Simulation summary

[DFT-HSE06] ZnS (P6_222) (remark: doubtful: it includes the strain energy of another functional's geometry): E_form = -0.8 eV atom⁻¹ [observed: ZnS (phase not stated): formation enthalpy -205.6 kJ/mol (298 K)]
[DFT-r2SCAN] L11 PdPt: phonon-induced electrical resistivity parallel to the basal plane at room temperature = 9.608 μΩ-cm, phonon-limited resistivity along the c axis at room temperature = 10.62 μΩ-cm, λ = 0.448, electron mean free path at room temperature = 6.661 nm
[DFT-HSE06] MgAl3 (Pm-3m), on the lattice of MgGa3 (remark: doubtful): average Fermi velocity = 14.66 10⁵ m/s
[DFT-PBEsol] MgHg3S3Se (R3m): calculated density = 6.503 g/cm3, avg. NN distance rNN = 2.524 Å, lattice parameter along the a axis = 4.175 Å, c-axis lattice parameter = 40.66 Å, mean bond length between the Mg site and its 4 nearest neighbours = 2.483 Å
[DFT-PBEsol] Au3AsTe4 (I-42m), +2.25% biaxial strain in the (001) plane, other dimensions held (remark: without LO-TO splitting): highest phonon wavenumber at q = 0 (without LO–TO splitting) = 157 cm-1
[DFT-r2SCAN] BaSrSn2Te4 (P2/m): E_form = -1.1 eV atom⁻¹
[optB86b-vdW] W2RhNi (Pmm2): volume = 14 A^3/atom
[DFT-r2SCAN] CsRbInGaO4 (I-4): calculated electronic band gap = 2.9 eV
[DFT-PBEsol] Cd2C3 (C2/m): volume = 15 A^3/atom
[DFT-PBEsol] Sr2Sn (Fm-3m): E_form = -0.6 eV atom⁻¹
[DFT-PBEsol] NbRu2Pt (P4/mmm), +2.25% shear strain between [100] and [001]: calculated electronic band gap = 0.0 eV
[r2SCAN-L] Mo2SiP (P4mm): volume = 14 A^3/atom
[SCAN+rVV10] MoVS3Se (P3m1): E_form = -1.0 eV atom⁻¹
[r2SCAN0] Ba4PIBr4 (Cm) (remark: doubtful: it includes the strain energy of another functional's geometry): ΔE_mix vs. C2/m Ba4PI5 and C2/m Ba4PBr5 = 5.310 meV per atom
[DFT-HSE06] CaHfSe3 (P-1): volume = 28 A^3/atom
[DFT-r2SCAN] RuCoNiAl3 (P4mm), -2% biaxial strain in the (001) plane: volume = 12 A^3/atom